Computed values

HfZrSe2Te2, 2D sheet, +6% uniaxial strain along a shortest lattice vector by DFT (PBE) (remark: doubtful: the gap is so narrow that the bands may be crossed or inverted) → calculated E_g^dir 0.181 eV
GeTe (Pnma) by AM05 (remark: doubtful: it includes the strain energy of another functional's geometry) → energy difference ΔE with respect to the R3m phase 14.86 meV per atom
In3Al3P5As (Pmm2) by WC → directionally averaged hole effective mass (harmonic mean) 0.252 m0
magnesium oxide (R-3m) by DFT (PBE) → effective mass of electrons 0.40 m0
Zr2HfTiO8 (P1), -0.5% biaxial strain in the (100) plane by SevenNet-l3i5 (machine-learned potential) → E_strain 0.617 meV per atom, direction-averaged in-plane stress σ_ip (positive for tension) -1.705 GPa
Ca2SnO4 (Pbam), +2.4% shear strain between [100] and [010] by DFT (PBEsol) → calculated energy gap 2.8 eV [experimental value: unstrained Ca2SnO4 (Pbam): band gap 5.05 eV]
BaSnTi2O6 (P4mm) by revTPSS → calculated E_g^dir 2.133 eV
beta-mercurous molybdate (P21/c), +0.8% uniaxial strain along [001] by HSE06@PBE → calculated E_g^dir 2.921 eV
tin disulfide, 2D sheet, +1.5% biaxial strain in its plane by DFT (LDA) (remark: without LO-TO splitting) → highest phonon wavenumber at q = 0 (without LO–TO splitting) 350 1/cm
cubic perovskite AlBiO3 (Pm-3m), at 10 GPa by PBEsol+D3 → effective mass of electrons 0.18 m0
lithium hydrosulfide (Pmc21), -2% uniaxial strain along [010] by PBE+D3(BJ) → calculated E_g^dir 3.434 eV
Pt2Pd2GeSi3 (Pm), +2% biaxial strain in the (001) plane by PET-OMAD-S (machine-learned potential) → E_strain 7.973 meV per atom, direction-averaged in-plane stress σ_ip (positive for tension) 4.224 GPa